According to transition-state theory on r2SCAN+rVV10, the reaction Hf(NO3)4 → HfN4O12* (with its ring open) at a full inhibitor layer of aniline (bound by aniline → C6H6N* + ½ H2; 5.4 per nm²), less one molecule per cell, on clean Cu(111) (surface cell area 1.48 nm², p = 10 Pa) (remark: not checked against measurements; from a constrained structure, not a true saddle; the top may be a constrained point on the way into the layer; with estimated vibrations) has an E_a(from adsorbed state, 250 °C) in the Arrhenius rate law of 1.39 eV, a log₁₀ of the Arrhenius prefactor for the surface reaction starting from the adsorbed state, in s⁻¹, at 250 °C of 13.4, a log10 of the rate constant from the adsorbed state in s⁻¹ at 250 °C of 0.0, a log10 of the backward rate constant (s⁻¹) at 250 °C of -1.0 and a log10 of the one-way (forward) rate per site in s⁻¹ at 250 °C, with no reverse reaction of -10.3.

At the r2SCAN+rVV10 level, one CO molecule in organosilicate glass (SiCOH) with two methyl groups to three Si (modelled as Si27C18O45H54) (at one cell's lowest site, centred 2.84 Å from the nearest atom of the undisturbed glass, closest contact O to H 2.72 Å, at rest) (remark: the glass is a bond-switching model) shows a net AIM charge on the molecule of -0.01 e, a molecular bond length of 1.134 angstrom, a displacement of the most displaced atom of the amorphous host of 0.22 angstrom and an energy cost of deforming the glass of 0.01 eV.

At the rev-vdW-DF2 level, a bilayer of α-In2Se3 (fourfold side down) on α-In2Se3 (fourfold side up) midway between AcBbA BcCaB and AcBbA CaAbC stacking (at -4% biaxial strain, sites lettered from the bottom, anions in capitals) (remark: not checked against measurements; a layer's own planes slip at some shifts, so it may keep its form only by symmetry; sensitive to the choice of valence shells) shows an interlayer sliding energy measured from the AcBbA BcCaB registry of 15.87 meV per unit cell and a spacing of the atomic planes bounding the van der Waals gap of 3.207 angstrom.

According to ωB97M-V/SMD//B3LYP-D4, the intermediate in the aqueous cleavage of the Si-N bond of Si(NH2)3-NH2 (a cluster model of silicon nitride) by water (helped by F⁻) (3 further explicit waters, etchant at 1 mol/L, associative path; at this point: adduct) has a Si-N Wiberg bond order (bond to the leaving group) of 0.37, an IAO charge on the central Si atom of 1.72 e, a leaving-nitrogen IAO charge of -0.78 e and a Wiberg bond index of the newly formed Si–O bond of 0.59.

At the harmonic transition-state theory on r2SCAN+rVV10//rev-vdW-DF2 level, the O-transfer step from adsorbed CNC(CH3)(O)NC to the Ni(111) surface, CNC(CH3)(O)NC* → CNC(CH3)NC* + O* (remark: the same calculation in rev-vdW-DF2 missed its lab check on barriers) shows a log10 of the rate constant of the forward reaction in s⁻¹ at 200 °C of 11.2, a log10 of the rate constant of the forward reaction in s⁻¹ at 300 °C of 11.4, a log10 of the rate constant of the forward reaction in s⁻¹ at 400 °C of 11.6 and a log10 of the reverse rate constant in s⁻¹ at 300 °C, per site at unit coverages of -0.2.

According to PBEsol on HSE06 geometries, N on O's site next to interstitial Cu in α-quartz SiO2 (P3221) (charge +1, spin 1/2, about C1 symmetry, nucleus: Si with 3 O at 1.60 to 1.64 Å and 1 N at 1.68 Å, 2.77 Å from the atom with the most spin, mean of 2 alike) has a Voronoi spin population of the atom of 0.005 electrons.

According to HSE06 (relaxed in HSE06), the O-site F dopant in low-density a-InGaZnO4 (5.24 g/cc) (mean across sites) (remark: a learned potential made the glass; not checked against measurements; some of its traps are shallow in r2SCAN, and may ionise in a larger cell) has a charge-state transition level (+/-) under the CBM of -0.41 eV.

At the r2SCAN+rVV10 level, a Zn interstitial (Zn_i) in t-tellurium shows a Q_Bader(Zn), q = +2 of 0.57 e and a Q_Bader(Zn), q = 0 of 0.50 e.

According to r2SCAN-D4//ωB97X-D3(BJ), the gas-phase dissociative electron attachment e⁻ + RhCp(CO)(py) → RhCp(py)⁻ (rearranged) + CO (py: pyridine) (remark: not checked against measurements) has a minimum energy thermochemically required for the reaction at 0 K of 1.07 eV.

According to transition-state theory on ωB97M-V//r2SCAN+rVV10, the reaction O-[C3H9Si]* + HfCpCl3 → O-Hf(C5H5)Cl2* + [C3H9Si]Cl (HfCpCl3 = trichloro(cyclopentadienyl)hafnium) at a full inhibitor layer of (dimethylamino)trimethylsilane (bound by SiMe3(NMe2) + H* → SiC3H9* + C2H7N; 2.5 per nm²) on amorphous HfO2 surface with an OH density of 6.7 nm⁻² (surface cell area 1.19 nm², p = 10 Pa) (remark: not checked against measurements; from a constrained structure, not a true saddle; one patch of a glass that a learned potential made; the products lie above the transition state; with estimated vibrations) has a log10 of the net rate per site in s⁻¹ at 150 °C, ignoring competing reactions of -0.4, a log10 of the net rate per site in s⁻¹ at 250 °C, ignoring competing reactions of 0.3 and a log10 of the net rate per site in s⁻¹ at 350 °C, ignoring competing reactions of 0.6.

At the RPBE//rev-vdW-DF2 level, the surface reaction CH3NHC_ads → CH2NHC_ads + H_ads on single-crystal Ru(10-11) shows a forward activation barrier from the adsorbed reactant of 0.93 eV.

At the r2SCAN+rVV10//rev-vdW-DF2 level, the reaction CH4* → CH3* + H* on Al-terminated Al3Ti(110) (remark: not checked against measurements) shows a reaction energy E_rxn, non-interacting separate adsorbates of 0.53 eV.